Simulation summary

crystal	case	functional	remark	E_t − E_v (+1/0), 4H-SiC [eV]
vacancy on the Si site near the interface of SiO2 on the polar faces of 4H-polytype SiC, model 4	1.3 Å from the SiO2/4H-SiC(000-1) interface (C face, interface 2), on the SiC side, site bonded to 4 C	r2SCAN	one site in one model; a metastable level in HSE06; the defect moves or rebonds away from this site; includes a wider rearrangement of the stack; its rebonding leaves an atom further out short of a bond; not converged with the cell's size; the same calculation in HSE06 missed its lab check	2.25